Computed values

| Compound | Space group | Case | Theory | Remark | Result | measured |
|---|---|---|---|---|---|---|
| ZnSn₂HgSe₄ | P4/nmm | - | vdW-DF-cx | doubtful | near-Fermi-level density of states (DOS, window half-width ≈ 0.4 eV) 0.325 states/eV per atom | - |
| HgCd₃O₄ | P4/mmm | lattice fixed to that of MnCd₃O₄ | PBE+U | - | near-Fermi-level density of states (DOS, window half-width ≈ 0.4 eV) 0.084 states/eV per atom | - |
| TiPtSi2 | Pmmm | -3.6% uniaxial strain along [010], other dimensions held | DFT (PBEsol) | - | near-Fermi-level density of states (DOS, window half-width ≈ 0.4 eV) 0.542 states/eV per atom; longitudinal stress in uniaxial tension (+) or compression (−) -9.212 GPa | - |
| TaSiC₂ | P3m1 | biaxially strained by +1.5% in the (0001) plane, cell otherwise fixed | DFT (PBE) | doubtful | near-Fermi-level density of states (DOS, window half-width ≈ 0.4 eV) 0.193 states/eV per atom | - |
| PbMgCa₂Ge₂ | I4̄ | - | DFT (PBE) | - | near-Fermi-level density of states (DOS, window half-width ≈ 0.4 eV) 0.324 states/eV per atom; relative energy taking the P4̄m2 atomic ordering with 100% unlike-species pairs as zero 47.18 meV atom⁻¹ | - |
| Hf₅As₅O₂ | C2/m | - | DFT (PBEsol) | - | near-Fermi-level density of states (DOS, window half-width ≈ 0.4 eV) 0.433 states/eV per atom | - |
| Pd₅PtFe₆ | P4/mmm | under uniaxial strain of -2.4% in the [100] direction | DFT-LDA | - | near-Fermi-level density of states (DOS, window half-width ≈ 0.4 eV) 0.838 states/eV per atom; spin polarization near the Fermi level -49.30 %; max. atomic spin moment ms 2.867 μB | - |
| VTiO₄ | C2/c | - | r2SCAN meta-GGA | - | near-Fermi-level density of states (DOS, window half-width ≈ 0.4 eV) 0.306 states/eV per atom; spin polarization near the Fermi level 99.35 %; max. atomic spin moment ms 0.986 μB | - |
| hafnium monosilicide | Pnma | lattice fixed to that of TiSi | DFT (PBE) | - | near-Fermi-level density of states (DOS, window half-width ≈ 0.4 eV) 0.224 states/eV per atom | - |
| sodium iridate | C2/m | - | r2SCAN meta-GGA | - | near-Fermi-level density of states (DOS, window half-width ≈ 0.4 eV) 0.348 states/eV per atom; spin polarization near the Fermi level -66.60 %; max. atomic spin moment ms 0.613 μB | ordered moment = 0.22 μB (for Ir, zigzag order, neutron diffraction) |
| Co₆HfSi₂Ge₄ | P6̄m2 | - | optB88-vdW | - | near-Fermi-level density of states (DOS, window half-width ≈ 0.4 eV) 0.685 states/eV per atom | - |
| Ta₂ZrC₃ | C2/m | (001)-plane biaxial strain: +0.75% | revPBE | - | near-Fermi-level density of states (DOS, window half-width ≈ 0.4 eV) 0.292 states/eV per atom | - |
| ZnCoO₂ | P3m1 | - | DFT (PBEsol) | doubtful | near-Fermi-level density of states (DOS, window half-width ≈ 0.4 eV) 0.540 states/eV per atom; spin polarization near the Fermi level -76.96 % | - |
| V₃NbO₈ | P2/m | +2.4% shear, axes [100] and [010] | DFT (PBEsol) | - | near-Fermi-level density of states (DOS, window half-width ≈ 0.4 eV) 0.496 states/eV per atom; spin polarization near the Fermi level 82.55 %; max. atomic spin moment ms 1.060 μB; E(ε) − E(0) 2.103 meV atom⁻¹; τ 2.740 GPa | - |
| hexagonal close-packed nickel | - | ferromagnetic | DFT (PBE) | - | near-Fermi-level density of states (DOS, window half-width ≈ 0.4 eV) 1.703 states/eV per atom; spin polarization near the Fermi level -72.28 %; max. atomic spin moment ms 0.661 μB | Ni (fcc, Fm-3m): ordered moment = 0.6 μB (for Ni, 0 K, neutron diffraction) |
| Ti2Pt3S2Se8 | P-3m1 | - | r²SCAN+rVV10 | - | near-Fermi-level density of states (DOS, window half-width ≈ 0.4 eV) 0.285 states/eV per atom | - |